Calculated properties

| formula | symmetry | system | theory | remark | result |
|---|---|---|---|---|---|
| NaMg2AlSeS3 | Cm | - | HSE06 hybrid DFT | - | calculated Eg 4.11 eV |
| Ba3SrRh2O9 | P-3m1 | at 6 GPa | DFT (PBEsol) | - | mean density of states in a window of roughly ±0.4 eV centred on EF 0.468 states/eV per atom; spin polarisation of the electronic states near the Fermi level -23.04 %; maximum atom-resolved spin moment 1.057 μB |
| Y2Mn2Ga2B | C2/m | +1% biaxial strain in the (100) plane | r2SCAN meta-GGA | - | maximum first-shell Ga–neighbour separation r_max 2.584 Å; strain perpendicular to the (100) plane -0.677 % |
| AuIn4 | I41/a | - | r2SCAN meta-GGA | - | mean density of states in a window of roughly ±0.2 eV centred on EF 0.398 states/eV per atom |
| MnAg5 | Cmmm | - | DFT (PBEsol) | - | enthalpy of formation 0.14 eV/atom |
| PbCd2SSe2 | Imm2 | - | r2SCAN meta-GGA | doubtful | harmonic average of the effective mass of holes over crystal directions 1.000 m₀ |
| Pt2S2SeTe | P21/m | at 0.5 GPa | rev-vdW-DF2 | - | mean density of states in a window of roughly ±0.4 eV centred on EF 0.291 states/eV per atom |
| ordered Ga0.4Al0.6As | Cm | - | PET-OMAD-S (machine-learned potential) | - | bulk elastic modulus 66 GPa |
| GaNbO4 (gallium niobate) | P-1 | - | r2SCAN meta-GGA | - | a 3.796 Å; cell length b 6.538 Å; cell length c 6.634 Å; ρ_calc 5.022 g/cm³; average nearest-neighbour interatomic distance 1.885 Å |
| PtNO2F6 | Cmmm | at 2 GPa | HSE06+D3(BJ) | - | maximum atom-resolved spin moment 0.567 μB |
| SnZn2SeTe2 | P3m1 | - | DFT (PBEsol) | - | calculated Eg (direct) 0.745 eV |
| VHf3S7Se | P3m1 | - | rVV10 | - | V/N 22.0 A^3/atom |
| CoRuSb2 | P21/m | - | DFT (PBEsol) | - | mean density of states in a window of roughly ±0.2 eV centred on EF 0.429 states/eV per atom |
| TaCoNiPt | F-43m | - | RPA@r2SCAN | - | enthalpy of formation -0.27 eV/atom |
| Zr3Ni4 | I4/mmm | - | r2SCAN meta-GGA | - | calculated Eg 0.00 eV |
| Ta4VPd | Amm2 | +1% uniaxial strain along [100] | SOGGA | - | mean density of states in a window of roughly ±0.2 eV centred on EF 0.915 states/eV per atom; strain energy 0.739 meV atom⁻¹; uniaxial stress (tension positive) 1.516 GPa |